Computed values

| compound | symmetry | system | method | result |
|---|---|---|---|---|
| Ge11Si | P3m1 | - | GFN1-xTB (tight binding) | cell volume per atom 24.1 Å³/atom |
| In4PAsSb2 | Cm | +3% biaxial strain in the (001) plane | PBEsol | length of lattice vector a 15.15 Å; length of lattice vector b 4.552 Å; cell length c 7.483 Å; crystallographic density D_x 5.318 g/cm^3; average nearest-neighbor distance 2.672 Å; shortest In nearest-neighbour distance 2.582 Å |
| ordered Si0.5Sn0.5 | F-43m | at 2 GPa | r²SCAN | cell volume per atom 26.4 Å³/atom |
| NbO2 | P63/mmc | - | LDA | electronic density of states near the Fermi level (within about 0.2 eV) 0.750 states/eV per atom |